Computed values

Calculations on a vanadium dopant on a hafnium site in monoclinic hafnium(IV) oxide (charge -2, spin 3/2, about C1 symmetry, nucleus: V with 6 O at 2.04 to 2.29 Å, part of the defect and with the most spin) with HSE yield a net spin on the atom (in its Voronoi cell) of 2.697 electrons, a net s spin on the atom (in its PAW sphere) of 0.013 electrons, a net p spin on the atom (in its PAW sphere) of 0.014 electrons and a net d spin on the atom (in its PAW sphere) of 2.609 electrons.
With r2SCAN on HSE06 geometries, we obtain for Al on Si's site next to O on C's site in 4H-SiC (P63mc) (4H polytype, charge 0, spin 1/2, on the hexagonal site of C and the quasi-cubic site of Si, about C1 symmetry, nucleus: C with 4 Si at 1.85 to 1.88 Å, 1.85 Å from the atom with the most spin) a net spin on the atom (in its Voronoi cell) of 0.037 electrons.